Computed values

| crystal | case | theory | remark | result |
|---|---|---|---|---|
| low-density a-InGaZnO4 model with ρ = 5.53 g·cm⁻³ | O atom (bonded to 4 In; 3.57 Å from the defect) at interstitial H (charge -1; as a hydroxyl; nearest metals In at 2.6 Å, In at 2.7 Å, In at 2.9 Å, Ga at 3.1 Å and In at 3.3 Å) | HSE06 on r²SCAN geometries | such values missed their lab check; a learned potential made the glass; metals trap two of the electrons, and in HSE06 such forms are almost never as stable as charge +1 | ¹⁷O quadrupolar coupling constant C_Q 3.96 MHz |
| amorphous In-Zn oxide (In:Zn = 1:2) | O atom (bonded to 4 In; 3.11 Å from the defect) at interstitial H (charge -1; as a hydroxyl; nearest metals Zn at 2.4 Å, Zn at 2.5 Å, In at 2.6 Å, In at 2.6 Å and In at 2.8 Å) | r²SCAN | such values missed their lab check; a learned potential made the glass; it may ionize in a larger cell; metals trap two of the electrons, and in HSE06 such forms are almost never as stable as charge +1; includes a lasting rearrangement of the glass | ¹⁷O quadrupolar coupling constant C_Q 4.14 MHz; η (EFG) 0.14 |
| Ga2O3 (amorphous) | O atom (bonded to 3 Ga; 3.18 Å from the defect) at an O vacancy (charge 0; the missing O was bonded to 3 Ga; nearest metals Ga at 1.5 Å, Ga at 1.6 Å, Ga at 2.2 Å, Ga at 3.4 Å and Ga at 3.5 Å) | r²SCAN | such values missed their lab check; a learned potential made the glass | ¹⁷O quadrupolar coupling constant C_Q 5.30 MHz; η (EFG) 0.11 |
| amorphous In-Ga-Zn-O (In:Ga:Zn = 3:1:2) | O atom (bonded to 3 In and 1 Zn; 2.81 Å from the defect) at an O vacancy holding one H (charge +1; as H on metal; the missing O was bonded to 4 In; nearest metals In at 2.1 Å, In at 2.3 Å, In at 2.3 Å, In at 2.5 Å and Ga at 3.5 Å) | LAK on r²SCAN geometries | such values missed their lab check; a learned potential made the glass | ¹⁷O quadrupolar coupling constant C_Q 3.60 MHz |
| a-GaZnO (Ga:Zn = 1:1) | O atom (bonded to 4 Zn; 3.04 Å from the defect) at an O vacancy (charge +2; the missing O was bonded to 2 Ga and 1 Zn; nearest metals Zn at 2.7 Å, Ga at 2.7 Å, Ga at 3.1 Å, Zn at 3.7 Å and Ga at 3.8 Å) | r²SCAN | such values missed their lab check; a learned potential made the glass | ¹⁷O quadrupolar coupling constant C_Q 2.01 MHz; η (EFG) 0.75 |
| amorphous In-Ga-Zn oxide (In:Ga:Zn = 2:1:2) | O atom (bonded to 1 Ga and 3 Zn; 3.23 Å from the defect) at an O vacancy holding one H (charge +1; as H on metal; the missing O was bonded to 1 In, 1 Ga and 1 Zn; nearest metals Ga at 1.8 Å, Zn at 1.9 Å, In at 2.2 Å, In at 3.5 Å and Ga at 3.5 Å) | LAK on r²SCAN geometries | such values missed their lab check; a learned potential made the glass | ¹⁷O quadrupolar coupling constant C_Q 1.03 MHz |
| amorphous In-Ga-Zn-O (In:Ga:Zn = 2:3:1) | O atom (bonded to 1 In and 2 Ga; 3.88 Å from the defect) at an O vacancy holding one H (charge +1; as H on metal; the missing O was bonded to 1 In and 2 Ga; nearest metals Ga at 1.8 Å, In at 2.2 Å, Ga at 2.9 Å, Ga at 3.4 Å and Ga at 3.6 Å) | LAK on r²SCAN geometries | such values missed their lab check; a learned potential made the glass; includes a lasting rearrangement of the glass | ¹⁷O quadrupolar coupling constant C_Q 4.63 MHz |
| amorphous In-Ga-Zn-O (In:Ga:Zn = 10:1:1) | O atom (bonded to 3 In and 1 Zn; 3.73 Å from the defect) at interstitial H (charge +1; as a hydroxyl; nearest metals Zn at 2.2 Å, In at 2.5 Å, In at 2.6 Å, In at 2.7 Å and In at 2.9 Å) | LAK on r²SCAN geometries | such values missed their lab check; a learned potential made the glass; the sign means little, as η is near 1 | ¹⁷O quadrupolar coupling constant C_Q -1.29 MHz |
| a-InGaO (In:Ga = 3:1) | O atom (bonded to 3 In and 1 Ga at 1.86 to 2.33 Å), undefected host, quenched structure no. 1 | r²SCAN | such values missed their lab check; a learned potential made the glass | ¹⁷O quadrupolar coupling constant C_Q -3.19 MHz; η (EFG) 0.04 |
| amorphous In-Ga-Zn-O (In:Ga:Zn = 5:1:3) | O atom (bonded to 1 In, 1 Ga and 1 Zn; to 2 In, 1 Ga and 1 Zn without the defect; 3.28 Å from the defect) at interstitial H (charge +1; as a hydroxyl; nearest metals Zn at 2.6 Å, In at 2.8 Å, Zn at 2.8 Å, In at 2.9 Å and Ga at 3.0 Å) | LAK on r²SCAN geometries | such values missed their lab check; a learned potential made the glass; includes a lasting rearrangement of the glass | ¹⁷O quadrupolar coupling constant C_Q 4.21 MHz |
| amorphous In-Ga-Zn oxide (In:Ga:Zn = 2:1:3) | O atom (bonded to 2 In and 1 Ga at 1.82 to 2.29 Å), defect-free, quenched sample 2 | LAK on r²SCAN geometries | such values missed their lab check; a learned potential made the glass | ¹⁷O quadrupolar coupling constant C_Q 4.64 MHz |
| amorphous In-Zn oxide (In:Zn = 1:3) | O atom (bonded to 2 In and 2 Zn; 3.37 Å from the defect) at an O vacancy (charge 0; the missing O was bonded to 4 Zn; nearest metals Zn at 1.5 Å, Zn at 1.9 Å, Zn at 2.2 Å, Zn at 2.3 Å and Zn at 3.3 Å) | r²SCAN | such values missed their lab check; a learned potential made the glass; includes a lasting rearrangement of the glass | ¹⁷O quadrupolar coupling constant C_Q -0.83 MHz; η (EFG) 0.87 |